Calculated properties

Calculations on GaSc4N5 (space group I4/m) (on the lattice of InSc4N5) with GGA-PBEsol yield a softest optical mode frequency at q = 0 (negative if unstable) of 34.19 1/cm, a direction-averaged optical dielectric constant of 10.78 and a n_avg (long-wavelength limit, mean over directions) of 3.283.
Calculations on tetragonal Ir₂Cu (space group I4/mcm) with rev-vdW-DF2 yield a calculated energy gap of 0.00 eV.